a-Al2O3, Sr substituting for Al (Sr_Al) | DFT-HSE06 (remark: this method missed its lab check; a learned potential made the glass) | σ[ε_vert(0→-1) − E_VBM] over sites: 0.28 eV
WB metallic glass (atomic ratio W:B = 63:37) | DFT-r2SCAN (remark: a learned potential made the glass) | electrical resistivity at 300 K from the Kubo-Greenwood formula: 168 micro-ohm cm
amorphous Sn74In26 oxide | DFT-r2SCAN (remark: a learned potential made the glass) | total dielectric constant (electronic + ionic): 16.010
a-Si28.4P4.2O67.4 | r2SCAN+rVV10 (remark: a learned potential made the glass; the cells have voids) | average Born effective charge of O: -1.57 e | average Born effective charge of P: 3.36 e | average Born effective charge of Si: 3.23 e
amorphous Ti47Zr27Ni26 | DFT-r2SCAN (remark: a learned potential made the glass; not converged) | Seebeck coefficient at 300 K: 2.0 μV K⁻¹
a-Si26.3Ti7O66.7 | r2SCAN+rVV10 (remark: a learned potential made the glass; the cells have voids) | specific heat capacity in the harmonic approximation at 100 K: 0.264 J/g·K | specific heat capacity in the harmonic approximation at 150 K: 0.409 J/g·K | specific heat capacity in the harmonic approximation at 200 K: 0.530 J/g·K | specific heat capacity in the harmonic approximation at 250 K: 0.631 J/g·K | specific heat capacity in the harmonic approximation at 300 K: 0.715 J/g·K | specific heat capacity in the harmonic approximation at 400 K: 0.843 J/g·K
a-LaAlO3, Co substituting for Al (Co_Al), averaged over sites | DFT-HSE06 (remark: this method missed its lab check; a learned potential made the glass) | vertical (Franck–Condon) -2 → -1 transition level above the VBM: 3.06 eV | Ec − E_vert(-2→-1): 2.21 eV
a-La36Al4O60 | r2SCAN+rVV10 (remark: a learned potential made the glass; this method failed its lab check; its conductivities tend to be low) | harmonic (Allen-Feldman) thermal conductivity at 600 K: 0.776 W m-1 K-1
FeCoSiP metallic glass (atomic ratio Fe:Co:Si:P = 34:28:14:24) | DFT-r2SCAN (remark: a learned potential made the glass) | specific heat capacity in the harmonic approximation at 500 K: 0.507 J/g·K | specific heat capacity in the harmonic approximation at 600 K: 0.515 J/g·K
amorphous In47Sn28Al18Zn7 oxide | r2SCAN+rVV10 (remark: a learned potential made the glass) | density: 6.178 g/cm^3 | Young modulus: 116.391 GPa | average number of nearest neighbors per cation: 5.449 | average nearest-neighbor bond length: 2.069 Å | formation energy relative to the pure elements: -2.006 eV/atom
a-Zn23.9Si10.3In5.1Ga3.4O57.3 | r2SCAN+rVV10 (remark: a learned potential made the glass) | density: 4.80 g/cm^3
a-Al23.9Mg13.8Si4.2O58.1 | r2SCAN+rVV10 (remark: a learned potential made the glass) | specific heat capacity in the harmonic approximation at 500 K: 1.03 J/g·K | specific heat capacity in the harmonic approximation at 600 K: 1.08 J/g·K
CoNbAlSi metallic glass (atomic ratio Co:Nb:Al:Si = 58:18:7:17) | DFT-r2SCAN (remark: a learned potential made the glass; some cells are partly ordered) | specific heat capacity in the harmonic approximation at 500 K: 0.417 J/g·K | specific heat capacity in the harmonic approximation at 600 K: 0.422 J/g·K
a-ZrSiO4, N substituting for O (N_O), averaged over sites | DFT-HSE06 (remark: this method failed its lab check; a learned potential made the glass) | (0/+) defect level above the top of the valence band: 1.99 eV | (0/+) defect level below the bottom of the conduction band: 3.58 eV | (−/0) defect level above the top of the valence band: 2.19 eV | (−/0) defect level below the bottom of the conduction band: 3.38 eV | (−/+) defect level above the top of the valence band: 2.09 eV | (−/+) defect level below the bottom of the conduction band: 3.48 eV
a-Ti23.3La12O64.7 | DFT-r2SCAN (remark: a learned potential made the glass) | total dielectric constant (electronic + ionic): 26.706
a-GeSe4 | r2SCAN+rVV10 (remark: a learned potential made the glass; this method failed its lab check; its conductivities tend to be low) | harmonic (Allen-Feldman) thermal conductivity at 600 K: 0.134 W m-1 K-1